{"compound": "diamond cubic Si", "space_group": "Fd-3m", "system": "Br migration by the interstitial mechanism, path: the lowest for long-range travel, charge +1", "method": "HSE06", "remark": "a change of spin could lower the barrier", "migration energy [eV]": 1.75}
{"compound": "a (111) superlattice of perovskite SrTiO3 and LaAlO3", "system": "3 and 1 cation planes in turn, stress-free, space group P1, pseudocubic axes a ≤ b ≤ c, single domain at 0 K and fixed strain", "method": "r²SCAN+rVV10 with PBEsol's Born charges and ε∞", "remark": "this method missed its lab check; a very soft mode makes the permittivity uncertain normal to the layers; the cell is polar, so this may be a frozen ferroelectric's response; omits the quantum motion that keeps real SrTiO3 non-polar", "smallest eigenvalue of the static dielectric tensor": 61.8, "second-largest principal static dielectric constant": 64.0, "static relative permittivity εr (maximum principal value)": 73.2}
{"compound": "gaseous W(PF3)2", "system": "name: bis(trifluorophosphine)tungsten", "method": "ωB97X-D3(BJ)", "Hirshfeld charge of the tungsten atom [e]": 0.19, "Hirshfeld charge on each trifluorophosphine ligand [e]": -0.09, "integrated spin density on the W atom (Hirshfeld partitioning)": 1.81, "Hirshfeld spin population on each trifluorophosphine ligand": 0.10}
{"compound": "CoSi2", "system": "B step (close-packed, with a triangular microfacet) on the (111) surface, fluorite structure, unreconstructed, terrace ending in a whole Si-Co-Si layer, one layer high, from the vicinal (221) surface with terraces 10.8 Å wide, second lowest-energy edge termination in PBEsol at midway chemical potentials, whose least coordinated atom is Si with 4 neighbours, with 1 more Si atom per period than the crystal and its terraces would have, mean over the Si atoms with 7 neighbours within 2.76 Å", "method": "PBEsol", "outward relaxation perpendicular to the vicinal surface relative to the bulk-terminated position [Å]": -0.03, "average bond length change relative to bulk [%]": -0.8}
{"compound": "m-ZrO2 (P21/c) with 12.5 cat.% Si clustered on adjacent cation sites", "system": "stress-free, Zr28Si4O64 cell", "method": "r²SCAN+rVV10", "remark": "the monoclinic phase is strongly distorted", "crystal density [g/cm3]": 5.541, "effective phonon frequency of the polar modes [1/cm]": 345}
{"compound": "interstitial H in a heterostructure of amorphous ZrO2 between TiN(001) electrodes", "system": "1.8 Å from the electrode's outer plane at interface 1, 8.6×10¹³ per cm²", "method": "r²SCAN", "remark": "one site in one model; the oxide holds a little charge at the Fermi level; only its sign was checked against measurements", "electron injection barrier shift (positive = EWF increase) [eV]": -0.09}
{"compound": "V_O near the nitrided SiO2/polar-face 4H-SiC interface", "system": "0.4 Å into the amorphous SiO2 from interface 1, the Si face, (0001), of 4H-SiC against nitrided SiO2, total charge 0, reaction: Si-Si + H2 → Si-H + H-Si", "method": "r²SCAN + harmonic transition-state theory", "remark": "one path at one site in one model; may include a change elsewhere in the stack; only H's modes are counted; no tunnelling; not checked against measurements", "hydrogen-to-deuterium isotope effect on the forward reaction rate at 125 °C": 1.9, "hydrogen-to-deuterium isotope effect on the forward reaction rate at 400 °C": 2.0, "reverse H/D kinetic isotope effect at 125 °C": 2.6, "reverse H/D kinetic isotope effect at 400 °C": 1.9}
{"compound": "excess Ru atom in non-crystalline ZrO2", "system": "Fermi level at mid-gap", "method": "HSE06 on r²SCAN geometries", "remark": "not checked against measurements; a learned potential made the glass", "stable charge state q [e]": 2}
{"compound": "molecularly adsorbed ethylbenzene layer on molybdenum (111)", "system": "1.55 nm² cell, PhEt: ethylbenzene", "method": "rev-vdW-DF2", "remark": "not checked against measurements", "mean adsorption energy (per adsorbate, negative for favorable adsorption) at a surface density of 0.6 nm⁻² [eV]": -2.03, "mean adsorption energy (per adsorbate, negative for favorable adsorption) at a surface density of 1.9 nm⁻² [eV]": -2.15, "mean adsorption energy (per adsorbate, negative for favorable adsorption) at a surface density of 2.6 nm⁻² [eV]": -1.63, "mean adsorption energy (per adsorbate, negative for favorable adsorption) at a surface density of 3.9 nm⁻² [eV]": -1.00}
{"compound": "bare Ge(100), with buckled dimers (p(2×2))", "system": "Si atom (in C3H9Si; bonded to 3 C, and to Ge of the surface) of the adsorbed product of the step SiMe3(NMe2) → SiMe3* + NMe2*, coverage 0.78 per nm²", "method": "r²SCAN ΔSCF on r²SCAN+rVV10 geometries", "remark": "not checked against measurements; the product may have lower forms", "Si 2p3/2 XPS chemical shift vs. Si bonded to N and 3 C in gas-phase DMATMS [eV]": -1.13, "initial-state part of the Si 2p3/2 shift (relative to Si bonded to N and 3 C in gaseous SiMe3(NMe2)) [eV]": 1.01, "final-state (screening) part of the Si 2p3/2 shift (relative to Si bonded to N and 3 C in gaseous SiMe3(NMe2)) [eV]": -2.14}
{"compound": "Au_S point defect in suspended monolayer 1T-SnS2", "method": "dielectric-dependent range-separated hybrid r²SCAN", "remark": "such values missed their lab check", "trap level Et − Ev (1+/0) [eV]": 2.53, "donor ionization energy (1+/0) [eV]": 1.06, "ε(+1/0) vs. vacuum [eV]": -5.50}
{"compound": "gas-phase reaction LaEt3 + H2O → LaEt2(OH) + C2H6", "method": "PBE0-D3(BJ)", "absolute value of the TS imaginary frequency [1/cm]": 246, "breaking O-H bond length in the transition state [Å]": 1.086, "breaking La-C bond length in the transition state [Å]": 2.586, "d(C-H) of the forming bond in the transition state [Å]": 1.656, "d(La-O) of the forming bond in the transition state [Å]": 2.510}
{"compound": "uncovered (111) face of palladium", "system": "surface Pd atom (bonded to 9 Pd, and to Cl of the adsorbate; level with the adsorbate-free surface's top heavy atom; one of 3 alike) beside the adsorbed product of the step MoO2Cl2 → MoO2Cl* + Cl*, coverage 0.95 per nm²", "method": "PBEsol ΔSCF on r²SCAN+rVV10 geometries", "remark": "its lab check passed, but had no case like this; the product may have lower forms", "Pd 3d5/2 core-level binding energy (CLBE, Fermi-level reference, aligned to one measured peak) [eV]": 335.02, "Pd 3d5/2 BE shift from the substrate signal [eV]": -0.07}
{"compound": "uncovered (110) face of tungsten", "system": "Si atom (in C6H15NSi; bonded to 2 H and N, and to 3 W of the surface) of reacted SiH3(NiPr2) (split into C6H16NSi (on W) and H (on W)), coverage 0.88 per nm²", "method": "r²SCAN ΔSCF on r²SCAN+rVV10 geometries", "remark": "not checked against measurements; other products may be lower", "Si 2p3/2 binding energy plus the adsorbate-free surface's work function, minus the 2p3/2 binding energy of Si bonded to 3 H and N in gaseous SiH3(NiPr2) [eV]": -1.11, "initial-state part of the Si 2p3/2 shift (relative to Si bonded to 3 H and N in gaseous SiH3(NiPr2), after adding the adsorbate-free surface's work function) [eV]": 1.84, "final-state (screening) part of the Si 2p3/2 shift (relative to Si bonded to 3 H and N in gaseous SiH3(NiPr2), after adding the adsorbate-free surface's work function) [eV]": -2.95}
{"compound": "Co", "space_group": "P63/mmc", "system": "free-standing 0.86 nm diameter [10-10] nanowire, 24 atoms per repeat", "method": "PBEsol", "remark": "a lower magnetic state may have been missed", "largest atomic moment, m_max [μB]": 1.86, "minimum local magnetic moment (negative if antiparallel to the largest) [μB]": 1.58, "signed sum of atomic magnetic moments in the 24-atom cell [μB]": 41.30}
{"compound": "gaseous RuF3(NH2)", "system": "name: amidotrifluororuthenium", "method": "r²SCAN-D4//ωB97X-D3(BJ)", "remark": "not checked against measurements; a ground state's spin is unsure", "IP_vert [eV]": 10.03, "AIE [eV]": 9.44, "EA (vertical) [eV]": 2.94, "adiabatic electron affinity [eV]": 3.12}
{"compound": "a-InGaZnO (In:Ga:Zn = 1:4:1)", "system": "In atom (neighbours O at 2.13, 2.14, 2.15 and 2.20 Å; nearest metal Ga at 3.12 Å; 1.36 Å from the defect) at an O vacancy (charge +1; the missing O was bonded to 1 In and 2 Ga; nearest metals In at 1.4 Å, Ga at 1.8 Å, Ga at 3.2 Å, Ga at 3.3 Å and Ga at 3.4 Å)", "method": "LAK on r²SCAN geometries", "remark": "a learned potential made the glass; this form is never the stable one in HSE06", "site-projected s spin magnetisation (PAW sphere) [electrons]": 0.066, "p-electron spin moment of the atom within its PAW sphere [electrons]": 0.056, "l = 2 spin population in the atom's PAW augmentation sphere [electrons]": 0.010}
{"compound": "a-InGaZnO (In:Ga:Zn = 4:2:3)", "system": "In atom (neighbours O at 2.07, 2.09, 2.16 and 2.39 Å; H at 1.82 Å; nearest metal Zn at 3.03 Å; 1.82 Å from the defect) at interstitial H (charge -1; as H on metal; nearest metals In at 1.8 Å, Ga at 2.3 Å, Ga at 2.7 Å, Zn at 2.8 Å and Zn at 3.0 Å)", "method": "HSE06 ΔSCF on r²SCAN geometries", "remark": "not checked against measurements; a learned potential made the glass; usually not the lowest form at this charge; without the cell's charged background, about 0.2 eV higher per unit of positive charge", "In 3d binding energy relative to the average for indium in the defect-free film [eV]": -0.23}
{"compound": "HF-adsorbed bixbyite In2O3(111) (5.1 HF/nm², initially bare)", "system": "1.78 nm² cell", "method": "r²SCAN+rVV10", "remark": "a rebuilt layer, which a real surface needn't reach; from a provisional projection", "⟨ICOHP⟩ of H–O bonds, added H bound to 1 O [eV]": -9.33, "mean ICOBI per H–O bond, added H with 1 O neighbors": 0.78}
{"compound": "gas-phase dissociation SiH2(nBu) → SiH(nBu) + H", "method": "B2GP-PLYP-D3(BJ)//ωB97X-D3(BJ)", "remark": "not checked against measurements", "BDE at 0 K [eV]": 2.88}
{"compound": "B19 WIr", "method": "PBEsol + Boltzmann transport", "remark": "the same calculation in r2SCAN missed its lab check", "phonon-limited electron mean free path at 295 K along the a axis, calculated as ρλ divided by the phonon-limited resistivity [nm]": 6.82, "EMFP at 295 K, ∥ b (ρλ product / phonon-limited resistivity) [nm]": 6.87, "λc at 295 K, electron mean free path from (ρλ)_c/ρph,c [nm]": 8.76, "current-weighted electron MFP along a at 295 K [nm]": 8.17, "λe along b (current-weighted, T = 295 K) [nm]": 8.01, "current-weighted electron mean free path along the c axis at 295 K [nm]": 9.70}
{"compound": "low-density amorphous InGaZnO4 (4.75 g/cm³)", "system": "O atom (neighbours Zn at 1.97 Å (which has 4 O), In at 2.03 Å (4 O), In at 2.15 Å (6 O)), defect-free, quenched sample 3, 1 eV broadening, energy scale calibrated to ZnO's measured peak", "method": "r²SCAN with half a core hole", "remark": "such values missed their lab check; a learned potential made the glass", "leading-edge position of the O K-edge XAS at σ_abs = 0.25 Mb [eV]": 530.69, "absorption-weighted mean photon energy ⟨E⟩ at the O K edge from 528 to 548 eV [eV]": 538.22, "X-ray absorption peak energy Ep (O K edge, 1st of 3 peaks) [eV]": 532.6, "energy position of oxygen K-edge XANES peak 2 of 3 [eV]": 537.2, "energy of the 3rd of 3 peaks in the O K-edge XAS spectrum [eV]": 542.3}
{"compound": "MgAl2 intermetallic", "space_group": "I4_1/amd", "method": "PBEsol", "remark": "not checked against measurements", "ħ²ω_p² (Drude, E ∥ a) [eV²]": 82.1, "c-axis Drude plasma energy squared [eV²]": 72.8}
{"compound": "a-InGaZnO (In:Ga:Zn = 5:1:6)", "system": "Zn atom (bonded to 4 O; 3.81 Å from the defect) at an O vacancy (charge +2; the missing O was bonded to 1 In, 1 Ga and 2 Zn; nearest metals Zn at 2.0 Å, Ga at 2.1 Å, In at 2.3 Å, Zn at 2.8 Å and Zn at 3.0 Å)", "method": "LAK on r²SCAN geometries", "remark": "such values missed their lab check; a learned potential made the glass; the sign means little, as η is near 1", "electric quadrupole interaction constant C_Q(⁶⁷Zn) [MHz]": -21.8}
{"compound": "180° domain wall on (010) in ferroelectric orthorhombic Pca2_1 HfO2 with Sc substituted for Hf at the wall", "system": "with the tetragonal pattern kept and the polar layers in register, charge -1, defect at (0, 0, 0) of the non-polar parent's cell, one defect per 53 Å² of wall, wall moving with oxygen staying in its cation tetrahedron", "method": "PBEsol on r²SCAN+rVV10 geometries", "remark": "not checked against measurements", "intrinsic domain-wall motion barrier (no defect) for the same wall area [eV]": 0.234}
{"compound": "hydroxylated (101) surface of α-cristobalite SiO2, 4.9 OH nm⁻², all single silanols", "system": "reaction O-H* + GaMe3 → O-GaMe2* + CH4 (first ligand exchange), 1.63 nm² cell", "method": "rev-vdW-DF2//r²SCAN+rVV10", "remark": "not checked against measurements", "adsorption energy before reaction, E(adsorbed) − E(separated) [eV]": -0.64, "reaction energy ΔE, separated reactants → separated products [eV]": -1.39, "best-site reaction energy including product desorption, from separated reactants to separated products (best of the sites found) [eV]": -1.63, "energy of reaction from isolated reactants to adsorbed products, before any product desorbs [eV]": -1.53, "energy cost of desorbing the gaseous product from the surface [eV]": 0.14}
{"compound": "Ta2C", "space_group": "P-3m1", "system": "Co migration by the vacancy mechanism, on Ta's site, paired with a vacancy of Ta", "method": "r²SCAN", "magnetic moment of the cobalt atom in the minimum-energy configuration [μB]": 1.33, "relaxation volume Ω_rel of the lowest-energy state [Å^3]": -6.4, "minimum Co-C distance in the ground state [Å]": 2.04}
{"compound": "tetragonal (P42/nmc) HfO2 with Ga on 12.5% of the cation sites and Ta on 12.5% of the cation sites", "system": "stress-free, one quasi-random Hf24Ga4Ta4O64 cell", "method": "r²SCAN+rVV10", "remark": "not checked against measurements; the tetragonal cell is distorted, and is tetragonal only on average", "shortest axis of the pseudocubic unit cell [Å]": 5.008, "middle pseudocubic lattice parameter [Å]": 5.011, "long-axis lattice parameter of the pseudocubic cell [Å]": 5.267}
{"compound": "the reaction Ni(iPr-amd)* → Ni* + iPr-amd* on Ni/Si-terminated NiSi(111)", "system": "iPr-amd: N,N'-diisopropylacetamidinate", "method": "rev-vdW-DF2", "remark": "this method puts whole depositions too far uphill", "reaction energy at infinite separation of the adsorbed species [eV]": -0.06}
{"compound": "electron-impact ion-pair formation from gas-phase Si(OSiH3) giving Si⁺ + SiH3O⁻", "method": "PBE0-D3(BJ)//ωB97X-D3(BJ)", "remark": "not checked against measurements", "thermodynamic threshold (T = 0 K) [eV]": 10.20}
{"compound": "single gas-phase pair of neutral Sn and Pt atoms", "system": "lowest electronic state found, spin-unrestricted", "method": "scalar-relativistic r²SCAN", "net number of unpaired spins at a separation of 1.6 Å": 0.00, "net number of unpaired spins at a separation of 1.8 Å": 0.00, "net number of unpaired spins at a separation of 2 Å": 0.00, "net number of unpaired spins at a separation of 2.2 Å": 0.00}
{"compound": "HCl(ads) on β-Si3N4(10-10), surface termination 4.5 NH2/nm² + 4.5 NH/nm²", "system": "coverage 0.76 per nm², reacted: split into Cl (unbound) and H (on N), 1 Cl-H bond opened", "method": "ωB97M-V//r²SCAN+rVV10", "remark": "not checked against measurements; other products may be lower", "adsorption energy of the reacted state relative to the gas-phase molecule (negative if exothermic) [eV]": -1.44}